Formula; Space group; Functional; Shear modulus G [GPa]; Elastic modulus [GPa]
Zn₂SiSe₄; I-4; r2SCAN+rVV10; 29; 74
SrGaSiH; P3m1; r2SCAN+rVV10; 48; 113
Sc₂BiO; P6₃/mmc; r2SCAN+rVV10; 22; 61
ZrTiMn₄; C2/m; r2SCAN; 84; 188
Na₂Mn(SO₄)₂; C2/c; r2SCAN+U; 27; 68
scheelite-type RbReO₄; -; r2SCAN+rVV10; 12; 30
Ti₆₃Fe; Fmm2; PBEsol; 40; 107
Y₄N₃S; R-3m; r2SCAN; 101; 246